First-principles data

| crystal | space group | system | functional | remark | result |
|---|---|---|---|---|---|
| Mo3Si | Pm-3n | (211) surface, outer planes as cut: Mo2Si2/Mo2/Mo2/Mo2Si2 at depths of 0.0/0.5/1.5/2.0 Å | optB88-vdW//rev-vdW-DF2 | not checked against measurements | specific surface energy (at mid-range chemical potentials) 2.92 J m⁻² |
| interstitial Ag near the a-HfO2/a-In3GaZn2O8 interface | - | 0.5 Å into the amorphous In3GaZn2O8 from interface 2, bonded to 4 O at charge +3, bonded to 3 O + 1 Zn at charge +1 | TASK | one site in one model; one charge is only metastable; the glass itself may hold the carrier; includes a wider rearrangement of the stack; the same calculation in HSE06 missed its lab check | (+3/+2) charge transition level above the a-In3GaZn2O8 VBM -0.02 eV |
| unpassivated Si(100) reconstructed into asymmetric dimers with p(2×2) periodicity | - | band of the symmetric Si-C stretch of CH3 bonded to Si (one mode per cell) at the reacting site after the step SiMe3Cl → SiMe3* + Cl*, 1.2 nm² cell | DFT (PBEsol) | the product may have lower forms | harmonic wavenumber 608 cm⁻¹ |
| gas-phase reaction BBr3(NH3) → BBr3 + NH3 | - | - | ωB97M-V//PBE0-D3(BJ) | this method missed its lab check | bond-breaking enthalpy at 298 K 112.3 kJ mol⁻¹; reaction Gibbs free energy at 298 K and 1 bar 67 kJ mol⁻¹; reaction Gibbs free energy at 500 K and 1 bar 36 kJ mol⁻¹; reaction Gibbs free energy at 700 K and 1 bar 6 kJ mol⁻¹ |
| gas-phase dissociative ionization e⁻ + GaH3(PMe3) → GaH3⁺ (as loosely held pieces) + PMe3 + 2 e⁻ | - | - | r2SCAN-D4//ωB97X-D3(BJ) | not checked against measurements | 0 K thermochemical threshold energy 11.29 eV |
| perovskite-structured SrZrO3 | - | (111) film at 0% biaxial strain, space group Pnma, pseudocubic axes a ≤ b ≤ c, single domain at 0 K and fixed strain | DFT-LDA | not checked against measurements | out-of-plane ε_r between E = −1 and +1 MV/cm 33.4; P_ind normal to the film (E = 1 MV/cm) 2.86 μC/cm2; ESD (1 MV/cm, field normal to film) 1.44 J/cm³ |
| amorphous-phase InGaZnO4 | - | O atom (bonded to 2 Ga and 1 Zn; 3.01 Å from the defect) at an O vacancy (charge 0; the missing O was bonded to 2 Ga and 1 Zn; nearest metals Ga at 1.6 Å, Ga at 1.6 Å, Zn at 2.0 Å, Zn at 3.8 Å and In at 3.8 Å) | DFT (r2SCAN) | not checked against measurements; a learned potential made the glass; with the core hole its sign may differ | initial-state O 1s core-level binding energy shift relative to the O average in the defect-free film -0.13 eV; defect-induced initial-state shift in the O 1s binding energy of the same atom -0.17 eV |
| ordered Hf0.5Zr0.5O2 | Pc | Fe_{Hf} defect, polar orthorhombic phase, Hf and Zr in alternate (001) planes, charge 0, spin 3, about C1 symmetry, nucleus: O with 1 Fe at 2.09 Å, 1 Hf at 2.31 Å and 1 Zr at 2.32 Å, 2.09 Å from the atom with the most spin | r2SCAN on HSE06 geometries | a lower, rearranged state exists | ¹⁷O C_Q -11.6 MHz; integrated spin magnetization in the atom's Voronoi volume 0.827 electrons |
| clean C54-TiSi2(001) with adsorbed MoO2Cl2 | - | coverage 0.64 per nm², reacted: split into MoO2Cl (on Si and Ti) and Cl (on Ti), 1 Mo-Cl bond opened | rev-vdW-DF2 | not checked against measurements; the thin slab distorts; the surface is metastable, as it has a lower form; other products may be lower | reactive chemisorption energy, gas-phase reference (negative = exothermic) -5.29 eV |
| one Na interstitial in carbon-doped oxide (SiCOH) with a methyl-to-Si ratio of 1/3 | - | charge 0, mean over cells | DFT (r2SCAN) | the glass is a bond-switching model | atoms-in-molecules charge of Na in the pre-migration state 0.42 e; M_tot (initial state of migration) 1 μB; first-neighbor distance of Na at the starting point of the migration path 2.48 Å; strain energy of the amorphous host at the initial state of the hop 0.09 eV |
| second intermediate in the aqueous cleavage of the Si-O bond of Si(CH3)(OH)2-OH (a cluster model of a low-k organosilicate) by HF with H3O⁺ | - | 3 further explicit waters, etchant at 1 mol/L, its parts already together, associative path; at this point: adduct | ωB97M-V/SMD//B3LYP-D4 | - | Wiberg index of the scissile Si–O bond to the leaving group 0.34; charge of the central Si in Knizia's intrinsic atomic orbital scheme 1.84 e; IAO charge on the leaving O -0.71 e; Wiberg index of the Si–F bond just formed 0.51 |
| the reaction cyclo[CCHCHCH(O)CHCH]* + O* → cyclo[CCCHCH(O)CHCH]* + OH* on Ru(10-15) | - | - | rev-vdW-DF2 | this method missed its lab check | E_TS − E_IS, with the reactants adsorbed separately as the initial state 1.58 eV |
| H loss from CH3CH* to give CH3C* and H* on the Si-terminated (210) facet of HfSi (axis convention b < c < a) | - | - | RPBE//rev-vdW-DF2 | - | E_a from the adsorbed reactant 1.11 eV |
| β-Si3N4(0001) with 6.0 NH2 and 6.0 NH per nm² | - | Cl atom (in Cl3Si; bonded to Si; one of 3 alike) of the adsorbed product of the step N-H* + SiCl4 → N-SiCl3* + HCl, coverage 0.67 per nm² | HSE06 ΔSCF on r2SCAN+rVV10 geometries | its lab check passed, but had no case like this; the product may have lower forms | Cl 2p3/2 core ionization energy (relative to the vacuum level of the surface with no adsorbate, calibrated using one experimental peak) 204.57 eV |
| the Σ3 (11-1)/(-1-15)[1-10] asymmetric tilt grain boundary in rock-salt TiN | - | - | DFT (r2SCAN) | not checked against measurements | perfect-crystal cleavage energy for the planes of the boundary 5.78 J m⁻² |
| the gas-phase dissociative electron attachment e⁻ + VO(OH)3 → VO(OH)2 + OH⁻ | - | - | ωB97M-V//ωB97X-D3(BJ) | not checked against measurements | 0 K thermochemical threshold energy 2.14 eV |